First-principles data

Ag (Fm-3m), interstitial Cl, under 1 bar of Cl2, if no compound forms
functional: PBEsol on rescaled r²SCAN geometries
remark: not checked against measurements
log10 of the solubility in Cl atoms per host atom (100 °C): -36.9
log10 of the solubility in Cl atoms per host atom (400 °C): -22.4
log10 of the solubility in Cl atoms per host atom (800 °C): -15.7

Au (No. 225), Cl at a vacancy trap site, exposed to HCl and H₂ at 1 bar each, equilibrium vacancy population, compound formation suppressed
functional: r²SCAN+rVV10 on rescaled r²SCAN geometries
remark: not checked against measurements
log10 of the solubility in Cl atoms per host atom (100 °C): -28.9
log10 of the solubility in Cl atoms per host atom (400 °C): -17.9
log10 of the solubility in Cl atoms per host atom (800 °C): -12.7